First-principles data

Compound & Symmetry & Case & Method & Remark & Result \\
\hline
interstitial F in amorphous InGaZnO4 (cooled at 270 K/ps) & - & at a site where it rests at charge -1 as a fluoride ion, with F bonded to Ga at 1.98 Å, In at 2.18 Å, Fermi level at the conduction band minimum, against ½F2 & HISS & a learned potential made the glass; not checked against measurements; one site in one model & formation energy of the defect in the -1 charge state -4.03 eV \\
C_Al in Al3Sc(111) (Al/Sc-terminated, site depth 4.9 Å) & - & relaxed C position: off-site & RPBE on rescaled rev-vdW-DF2 geometries & the same calculation in rev-vdW-DF2 missed its lab check on pure metals & ΔEf(C_Al) vs. CH4(g) − 2 H2(g) and solid Al 3.56 eV \\
diamond (C) & - & Cd(C) center, defect density 1e20 cm-3, +1 charge state, 3 unpaired spins, electron-phonon scattering not included & PBEsol (partly with r²SCAN force constants) + T-matrix and Boltzmann transport & the same calculation in r2SCAN missed its lab check on dopants that give free carriers; leaves out scattering by the defect's spin or reorientation; from a small supercell, whose images affect the defect strongly & mean phonon-defect scattering rate τ⁻¹ at a frequency of 4 THz 22 ns⁻¹; mean phonon-defect scattering rate τ⁻¹ at a frequency of 6 THz 290 ns⁻¹; mean phonon-defect scattering rate τ⁻¹ at a frequency of 8 THz 45 ns⁻¹; mean phonon-defect scattering rate τ⁻¹ at a frequency of 12 THz 52 ns⁻¹; mean phonon-defect scattering rate τ⁻¹ at a frequency of 16 THz 120 ns⁻¹; mean phonon-defect scattering rate τ⁻¹ at a frequency of 24 THz 120 ns⁻¹ \\
V_O near the a-ZrO2/a-SiO2 interface & - & mixed Si/Zr coordination (1 Si, 1 Zr), 0.3 Å inside a-ZrO2 from interface 1, EF at the top of the a-ZrO2 valence band, μ set by molecular O2 & HISS & one site in one model; not checked against measurements & formation energy, charge state +1 2.76 eV; formation energy, charge state 0 5.82 eV \\
the reaction N2H4* + F* → NH2NH* + HF* on Mo(110) precovered with 10.7 F per nm² & - & 1.12 nm² cell & rev-vdW-DF2 & this method missed its lab check on clean surfaces' barriers; an adsorbed state may be short-lived; the layer has a lower arrangement that the search missed; the layer rearranges into a higher form than its reference, and a lower one may exist & Ea of the reverse step, with the products adsorbed apart as the reference 0.79 eV \\
Al(CH3)2 on Al/Ni-terminated NiAl(110) at an initial Al adatom coverage of 12.8 × 10¹⁴ cm⁻² & - & surface cell area 0.94 nm² & rev-vdW-DF2 & an adsorbed state may be short-lived & d_min(Al_ads-Al_surf) 2.73 Å; r(Al–C) within the adsorbate 1.97 Å; r(C–H) within the adsorbate 1.10 Å \\
Ta at the Σ11 (113)[1-10] symmetric tilt grain boundary in fcc Ir & - & one solute atom per 0.86 nm² & DFT-r2SCAN & not checked against measurements & free surface segregation energy E_seg (bulk Ir substitutional reference, most stable site on either fracture surface, exothermic negative) -0.03 eV \\
freestanding (001)-oriented film of θ-phase Al2O3 (C2/m, 6 cation layers thick) & - & indexed on a 11.8 × 2.9 × 5.6 Å cell, 2×1 cell, with 2 × (O replaced by NH) on each face per 34 Å² cell & r²SCAN+rVV10 & not checked against measurements & surface stress component parallel to the 5.81 Å lattice vector (positive = tensile) 2.33 N/m; diagonal component of the surface stress tensor perpendicular to the 5.81 Å lattice vector (tension taken as positive) 1.44 N/m; shear surface stress along the 5.81 Å cell edge (absolute value) 0.69 N/m \\
As-doped 3C-SiC (F-43m) with 3.12% of the Si sites substituted (1.5×10²¹ cm⁻³) & - & periodic charge-neutral doping, pristine r2SCAN lattice constants & DFT-r2SCAN & the same calculation in HSE06 missed its lab check & relative change in optical effective mass due to spin-orbit coupling for the undoped host with rigid bands at the same electron density 0.0 % \\
gaseous PdCl2(PMe3) & - & name: dichloro(trimethylphosphine)palladium & binary-encounter-Bethe (BEB) theory on Hartree-Fock orbitals with an ωB97M-V threshold & not checked against measurements; Hartree-Fock's electronic state may differ from DFT's & electron collisional ionisation rate coefficient in a Maxwellian plasma with kT_e = 2 eV 5.4e-16 m³/s; electron collisional ionisation rate coefficient in a Maxwellian plasma with kT_e = 3 eV 4.4e-15 m³/s; electron collisional ionisation rate coefficient in a Maxwellian plasma with kT_e = 5 eV 2.9e-14 m³/s; electron collisional ionisation rate coefficient in a Maxwellian plasma with kT_e = 10 eV 1.5e-13 m³/s \\
the transition state of the gas-phase protolysis MoO2Br2 + N2H4 → MoO2(NH2NH)Br + HBr & - & singlet path, step 1 of 2 & ωB97X-D3(BJ) & - & r_Mo–Br (bond cleaved in the reaction) 3.89 Å; Mo-Br MBO (bond broken on reaction) 0.06; r_H–N (bond cleaved in the reaction) 1.08 Å; H-N MBO (bond broken on reaction) 0.77; distance between the Mo and N atoms that become bonded in the reaction 2.11 Å; Mayer bond order (MBO) of the Mo–N bond created during the reaction 1.10 \\
gas-phase reaction Ru(CH3)Cp(CO)2 → Ru(CH3)Cp(CO) + CO & - & - & r²SCAN-D4//PBE0-D3(BJ) & the same calculation in ωB97M-V missed its lab check & reaction enthalpy at 298 K 234.1 kJ/mol \\
isolated neutral He–Fe atom pair & - & lowest electronic state found, positive when Fe carries the partial positive charge & scalar-relativistic r²SCAN & - & dipole moment at a separation of 0.05 Å 0.63 D; dipole moment at a separation of 0.07 Å 0.76 D; dipole moment at a separation of 0.1 Å 0.75 D; dipole moment at a separation of 0.125 Å 0.71 D; dipole moment at a separation of 0.15 Å 0.70 D; dipole moment at a separation of 0.2 Å 1.19 D \\
gas-phase reaction e + IF2 → IF + F⁺ + 2e & - & - & B2GP-PLYP-D3(BJ)//ωB97X-D3(BJ) & not checked against measurements & thermochemical reaction threshold ΔE(0 K) 19.43 eV \\
Al-terminated RuAl(100) with O at the transition state for inward diffusion & - & O coverage 1.4 atoms/nm², between the most stable subsurface sites at depths of up to 2.15 Å and 2.15–4.3 Å & rev-vdW-DF2 & - & h_O above the clean-surface top atomic plane -1.56 Å; O–Al nearest-neighbour distance 1.77 Å; O–Ru nearest-neighbour distance 1.98 Å; Bader net atomic charge Q(O) -1.42 e \\
amorphous Si36F8O68 representing fluorosilicate glass (SiOF) with 7 at.% F & - & reaction Si-O + H2 → Si-H + H-O of one molecule with one Si-O bond, at one 1.63 Å bond picked for a low product, with the attacked Si bonded to 4 O, and the leaving O to 2 Si at an angle of 123° to the bond, at the transition state & r²SCAN+rVV10 & the glass is a bond-switching model & imaginary frequency ωi of the unstable mode in an otherwise rigid glass 1058 cm⁻¹; Si(attacked)–O(leaving) distance 1.95 Å; Si(attacked)–H(attacking, from the molecule) distance 1.66 Å; distance of the transferred hydrogen from the incoming molecule's attacking hydrogen 0.99 Å; O···H distance (leaving atom to transferred atom) 1.24 Å \\
the reaction Al(CH3)F2* → Al(CH3)F* + F* on Al/Ir-terminated IrAl(110) & - & - & rev-vdW-DF2 & this method puts whole depositions too far uphill & surface reaction energy ΔE, each adsorbate in its own cell 0.69 eV \\
Pca2₁ Hf0.5Zr0.5O2 with 3.12% Te on the cation sites & - & at zero stress, single quasirandom Zr16Hf15TeO64 supercell without domain walls, tensor axes: 1 long axis, 3 along P (P = 0 in fluorite) & r²SCAN+rVV10 & not checked against measurements & elastic stiffness coefficient c11 (Voigt notation) 384 GPa; elastic stiffness coefficient c22 (Voigt notation) 391 GPa; elastic stiffness coefficient c33 (Voigt notation) 380 GPa; elastic stiffness coefficient c23 (Voigt notation) 128 GPa; elastic stiffness coefficient c13 (Voigt notation) 115 GPa; elastic stiffness coefficient c12 (Voigt notation) 152 GPa \\
amorphous mixed oxide of indium, gallium and zinc in the atomic proportions 1:3:6 & - & O atom (of a hydroxyl; neighbours Ga at 1.85 Å (which has 5 O), Ga at 2.04 Å (5 O); H at 0.982 Å; 0.98 Å from the defect) at interstitial H (charge +1; as a hydroxyl; nearest metals Zn at 2.4 Å, Ga at 2.4 Å, Ga at 2.5 Å, Ga at 2.5 Å and Zn at 2.6 Å), broadening width 1 eV, energies corrected to reproduce the experimental peak in ZnO & r²SCAN with half a core hole & such values missed their lab check; a learned potential made the glass; includes a lasting rearrangement of the glass & oxygen K-edge photoabsorption onset (defined by σ reaching 0.25 Mb) 534.50 eV; center of gravity of the O K-edge absorption from 528 to 548 eV 540.56 eV; oxygen K-edge absorption peak energy (1st of 2 peaks) 536.7 eV; O K-edge XAS peak position (peak 2 of 2) 539.9 eV \\
Rh & Fm-3m & freestanding 1.76-nm-thick (111)-oriented thin film, 8 atomic layers thick, top surface covered by an ordered nitrogen overlayer at 8 atoms nm⁻², T = 300 K, current ∥ [10-1] & RPBE on rescaled r²SCAN geometries & not checked against measurements; functionals differ widely on its moments; for the clean film: the relaxation wasn't fully converged & ballistic conductance normalized to the clean-film value in the same crystallographic direction 0.871 \\
hexagonal La2O3 & P-3m1 & S(O) center, Wyckoff 1a site, coordinated by 6 La and 6 O, mean neighbour distance 2.94 Å & DD-RSH-CAM & this charge state isn't settled & r_min(S–La), charge state q = -1 2.85 Å; sulfur displacement from the lattice site in the -1 charge state 0.01 Å; r_min(S–La), charge state q = -2 2.85 Å; sulfur displacement from the lattice site in the -2 charge state 0.00 Å \\
ferroelectric LiNbO3 & R3c & C(O) center & DFT-HSE06 & the host's gap is unsure & charge-state transition level (4+/2-) referenced to the VBM 3.59 eV; charge-state transition level (4+/2-) under the CBM 1.64 eV \\
amorphous mixed oxide of indium, gallium and zinc in the atomic proportions 10:1:1 & - & O atom (of a hydroxyl; neighbours In at 2.24 Å (which has 6 O), In at 2.32 Å (3 O), In at 2.38 Å (6 O); H at 0.984 Å; 0.98 Å from the defect) at interstitial H (charge -1; as a hydroxyl; nearest metals In at 2.4 Å, In at 2.5 Å, In at 2.6 Å, In at 2.9 Å and In at 3.1 Å) & r²SCAN ΔSCF & a learned potential made the glass; it may ionize in a larger cell; metals trap two of the electrons, and in HSE06 such forms are almost never as stable as charge +1; without the cell's charged background, about 0.2 eV higher per unit of positive charge & EB(O 1s) − ⟨EB(O 1s, defect-free film)⟩ 1.23 eV \\
Na-for-Mo substitution in a freestanding 2H-phase MoS2 monolayer & - & - & dielectric-dependent range-separated hybrid r²SCAN & such values missed their lab check & charge-state transition level (+/0) referenced to the VBM 0.51 eV; donor ionization energy (+/0) 2.24 eV; (+1/0) charge transition level relative to the vacuum level -6.15 eV; acceptor ionization energy (0/-) 1.42 eV; charge-state transition level (0/-) under the CBM 1.34 eV; (0/-1) charge transition level relative to the vacuum level -5.24 eV \\